First-principles data

crystal  space group  system  method  remark  ionization potential [eV]  expt.
(10-10)-oriented wurtzite GaAs surface  -  slab thickness = 10.4 Å  PBE0@PBE  -  5.61  GaAs (F-43m): ionisation energy = 5.5 eV (photoemission threshold)
bulk Janus 3R-MoSSe  -  two-dimensional (2D) nanosheet, 1-layer  TPSS  doubtful  5.33  -
(11-20)-oriented NaLi5P2 surface  P3m1  slab thickness = 8.6 Å  HSE  -  3.92  -
(100)-oriented Ga4AlBi5 surface  Imm2  slab thickness = 9.0 Å  GGA-PBEsol  -  4.11  -
(100)-oriented ScTaO4 surface  I-4m2  slab thickness = 5.9 Å  GGA-PBEsol  -  6.34  -
(010)-oriented ZrGeO4 surface  Cmmm  slab thickness = 6.7 Å  HSE06@PBE  -  8.84  -
(11-20)-oriented GaAlAsSb surface  P3m1  slab thickness = 8.3 Å  GGA-PBE  -  5.01  -
(010)-oriented YSc3InN5 surface  Imm2  slab thickness = 6.9 Å  optB88-vdW  -  4.00  -